- Y2CBr2 (No. 166): the Bethe-Salpeter equation (on r2SCAN's bands) total oscillator strength of the lowest bright exciton 2.15 per nm³, singlet–triplet exchange splitting of the lowest exciton 30.9 meV, lowest bright exciton oscillator strength for optimally polarised light 3.2 per nm³, Bethe-Salpeter binding energy Eb of the first singlet exciton 0.261 eV, energy of the first bright exciton relative to the lowest singlet exciton 11 meV
- Al9Si (P4/m): DFT (r2SCAN) cell volume per atom 15.7 Å³ per atom
- Pb2Ru(CN)6 (No. 147): hybrid DFT (HSE06) calculated minimum direct energy gap 4.63 eV
- Li11Ta3O9F4 (No. 8), gap: HSE06, wavelength: 589, thickness: 500: r2SCAN with spin-orbit coupling, by independent particles and with the shift to HSE06's gap spread in the absorption edge across light polarizations with SOC 2.68 eV, absorption coefficient at 589 nm with SOC 0.00 per μm, solar cell efficiency limit η_max at 500 nm absorber thickness including spin-orbit interaction 5.8 %, IPA optical dielectric constant including spin-orbit interaction 4.01, SOC-corrected Abbe value 11.6